Computed values

We ran DFT (PBEsol) on the titanium hafnium tantalum silicide TiHf2TaSi4 (space group Pmmm, #47) and found that its atomic volume is 15.9 Å3/atom. We ran DD-PBE0 on C26H20N2O4Se4 (space group C2/c, #15) (fixed C26H20N2O4S4 cell) and found that its calculated bandgap is 2.07 eV. We ran DFT (PBEsol) on Cu3PS4 (copper(I) tetrathiophosphate) (space group I-42m, #121) and found that its bulk modulus B_0 is 94 GPa. When hexagonal yttrium disilicide is calculated with TPSS, the electronic density of states near the Fermi level (within about 0.2 eV) is 0.570 states/eV per atom and the avg. Fermi velocity v_F is 7.166 10⁵ m/s. When Cd4Pb2SSe5 (space group P3m1, #156) is calculated with hybrid DFT (HSE06), the conduction-band effective mass is 0.23 m0. When the ruthenium gallium fluoride RuGaF6 (space group R-3, #148) is calculated with HSE03, the calculated bandgap is 2.46 eV. When YNa2AsO4 (space group P2/m, #10) is calculated with hybrid DFT (HSE06), the calculated lowest direct band-gap energy E_dir is 2.959 eV and the optical transition energy (median) is 7.362 eV. When C8H18N2Te4 (space group C2/m, #12) is calculated with r2SCAN+rVV10, the conduction-band effective mass is 1.21 m0. We ran r2SCAN+D3(BJ) on C9H6FNO3Te (space group P-1, #2) and found that its calculated bandgap is 1.61 eV. We ran DFT (PBEsol) on CdS2O7 (cadmium pyrosulfate) (space group P-1, #2) (remark: doubtful) and found that its m_h* (harmonic average over directions) is 3.412 m0. We ran GW (G0W0 from r2SCAN) on PbPtO3 (space group Cmcm) (on the lattice of BaPtO3) and found that its calculated bandgap is 1.03 eV. We ran rMGGAC on Cd3MgS2Se2 (space group R3m, #160) (biaxial ε_∥ = +2%, (0001) plane) and found that its calculated bandgap is 1.35 eV. We ran DFT (PBEsol) on BaSrZr2As4O16 (space group C2/m) (+3.6% shear strain between [010] and [001]) (remark: doubtful: the differences between the cells may be largely numerical noise or rounding) and found that its m_h* (harmonic average over directions) is 3.948 m0. We ran DFT-LDA on KCoF3 (space group P4/mmm) (-0.75% uniaxial strain along [001]) and found that its net magnetic moment μ is 0.00 μ_B/atom. We ran hybrid DFT (HSE06) on In2Sc2As3F3 (space group C2, #5) and found that its calculated lowest direct band-gap energy E_dir is 0.952 eV and its optical transition energy (median) is 3.518 eV. When C30H16N9 (space group P-1, #2) is calculated with rVV10, the net magnetic moment μ is 0.02 μ_B/atom. We ran DFT (PBEsol) on the calcium nickel fluoride CaNiF6 (space group R-3, #148) (biaxial ε_∥ = +1.2%, (11-20) plane) and found that its atomic volume is 13.0 Å3/atom. We ran DFT (PBEsol) on Pb2Sr3Ba3SbGe3 (space group C2, #5) (biaxial ε_∥ = +1%, (010) plane) and found that its atomic volume is 33.9 Å3/atom. We ran PET-OMat-S (machine-learned potential) on Al8Ga4AuPtLa2 (space group I4/mmm, #139) and found that its bulk modulus B_0 is 85 GPa. When HfSnPtTe6 (space group P3m1) is calculated with rev-vdW-DF2, the enthalpy of formation is -0.42 eV per atom. We ran DFT (PBEsol) on ordered Ta0.5Nb0.5C (space group P-6m2, #187) and found that its enthalpy of formation is -0.56 eV per atom. We ran DFT (PBEsol) on the zinc scandium aluminum oxide Zn2Sc3AlO8 (space group R-3m, #166) (fixed Zn2Ga3AlO8 cell) and found that its conduction-band effective mass is 0.49 m0. When Al2In3P2Sb3 (space group R3m, #160) is calculated with SOGGA, the atomic volume is 28.4 Å3/atom. When AlCa2BaO4F (space group I4/mcm, #140) is calculated with DFT (r2SCAN), the m_h* (harmonic average over directions) is 2.043 m0.